First-principles data

At the PBEsol on HSE06 geometries level, a substitutional lithium impurity at the aluminum site in 2H-AlN (charge -1, spin 1/2, about C3v symmetry, nucleus: Al with 4 N at 1.89 to 1.91 Å, 2.83 Å from the atom with the most spin) shows an e²qQ/h of ²⁷Al of 2.28 MHz and a local spin population from Voronoi analysis of -0.001 electrons.
At the PBEsol on HSE06 geometries level, a substitutional beryllium impurity at the aluminum site in corundum (Al₂O₃) (charge +1, spin 1, about C1 symmetry, nucleus: Al with 6 O at 1.82 to 1.98 Å, 1.89 Å from the atom with the most spin) shows an e²qQ/h of ²⁷Al of -2.14 MHz and a local spin population from Voronoi analysis of -0.004 electrons.
According to HSE06, the aluminum–scandium complex (Al_Zr–Sc_Hf) in ordered Hf₀.₅Zr₀.₅O₂ (Pc) (polar orthorhombic phase, Hf and Zr in alternate (001) planes, charge -1, spin 1/2, about C1 symmetry, nucleus: Al with 6 O at 1.92 to 2.00 Å, part of the defect, 1.94 Å from the atom with the most spin) (remark: this charge is never the stable one) has an e²qQ/h of ²⁷Al of 2.99 MHz, an asymmetry parameter η of 0.59, a local spin population from Voronoi analysis of -0.008 electrons, a site-projected net spin of s character (PAW sphere) of -0.003 electrons, an atomic p spin population ρ_p (PAW sphere) of -0.005 electrons and a d-projected spin magnetization within the atom's PAW sphere of -0.001 electrons.
According to HSE06, the aluminum–boron complex (Al_C–B_C) in diamond (C) (charge +1, spin 1/2, about Cs symmetry, nucleus: Al with 3 C at 1.80 to 1.84 Å and 1 B at 1.92 Å, part of the defect, 1.84 Å from the atom with the most spin) (remark: probably depends on the cell's size; the sign means little, as η is near 1) has an e²qQ/h of ²⁷Al of 24.2 MHz and an asymmetry parameter η of 0.96.